When a magnesium-for-aluminum substitution in FeSi-type AlPt (1/16 substitution) is calculated with HLE17, the density of states within about 0.4 eV of the Fermi level is 0.271 states/eV per atom.

When an antimony-for-niobium substitution in Cr3Si-type Nb<sub>3</sub>Si (1/24 substitution) is calculated with optB86b-vdW, the density of states within about 0.4 eV of the Fermi level is 0.846 states/eV per atom.

We ran vdW-DF-C09 on TaCo2 (space group Fd-3m) and found that its density of states within about 0.4 eV of the Fermi level is 1.407 states/eV per atom, its spin polarisation near the Fermi level is -8.36 % and its largest spin moment on one atom is 0.261 μB.

When a neutral In vacancy in Ag4CuIn (space group P3m1) (24-atom cell) is calculated with MS0, the density of states within about 0.4 eV of the Fermi level is 0.309 states/eV per atom.